DFT results

* Ir7 Ni2 Rh1 [P3m1, #156], -1.5% [0001] uniaxial strain: HSE E_strained − E_unstrained 4.286 meV/atom, uniaxial normal stress (compression negative) -6.637 GPa
* Rh1 Si2 Zn1 [P4/nmm, #129], +4.5% [010] uniaxial strain: GGA-PBEsol (remark: doubtful) E_strained − E_unstrained 7.519 meV/atom